Computed values

Formula & Symmetry & Functional & Calculated band-gap energy [eV] & expt. \\
\hline
C$_4$H$_{18}$B$_{12}$ & C2/c, monoclinic & hybrid DFT (HSE06) & 5.0 & - \\
Al$_3$MnV$_{12}$ & Pmmm, orthorhombic & DFT (r2SCAN) & 0.0 & - \\
BaGeN$_2$ & I$\bar{4}$2d, tetragonal & hybrid DFT (HSE06) & 3.7 & - \\
RbCuScTe3 & Cmcm & hybrid DFT (HSE06) & 0.0 & - \\
Fe$_3$CaGe$_2$ & P6$_3$/mmc, hexagonal & hybrid DFT (HSE06) & 0.0 & - \\
Sn$_2$Tl$_2$S$_5$ & C2/c, monoclinic & hybrid DFT (HSE06) & 2.1 & band gap = 1.17 eV \\
HgC3NH4Cl2 & P-1 & hybrid DFT (HSE06) & 4.0 & - \\
SiPI & Pca2$_1$, orthorhombic & hybrid DFT (HSE06) & 2.9 & - \\
chalcopyrite SnBeP$_2$ & - & GW (G0W0@r²SCAN) & 1.8 & - \\
SnPuLi$_2$Br$_8$ & P$\bar{1}$, triclinic & hybrid DFT (HSE06) & 0.9 & - \\
CsAg2MoBr8 & P-1 & hybrid DFT (HSE06) & 0.3 & - \\
CaSe$_2$ & I4/mcm, tetragonal & hybrid DFT (HSE06) & 1.3 & - \\
YMnInS3 & Pnma & hybrid DFT (HSE06) & 1.8 & - \\
ScRh3 & I4/mmm & hybrid DFT (HSE06) & 0.0 & - \\
cerium fluorosulfide & P4/nmm, tetragonal & hybrid DFT (HSE06) & 2.0 & optical gap = 2.3 eV (tetragonal, PbFCl type, diffuse reflectance) \\
Cu$_5$Te$_6$ & C2/m, monoclinic & DFT (r2SCAN) & 0.0 & - \\
Yb$_2$Si$_5$N$_8$ & Cc, monoclinic & hybrid DFT (HSE06) & 2.2 & - \\
Mg6CoMnO8 & P4/mmm & hybrid DFT (HSE06) & 3.6 & - \\
Ca3Pt4Cd8 & Fm-3m & DFT (r2SCAN) & 0.0 & - \\
Sr$_2$GeBr$_6$ & P2$_1$/c, monoclinic & hybrid DFT (HSE06) & 4.0 & - \\
MnSrCsS$_4$ & P2$_1$/m, monoclinic & hybrid DFT (HSE06) & 1.2 & - \\
YAlSe3 & Cm & r²SCAN+rVV10 & 1.6 & - \\
InZnPdY & F$\bar{4}$3m, cubic & DFT (r2SCAN) & 0.0 & - \\
VWAs4 & Cm & DFT (r2SCAN) & 0.0 & - \\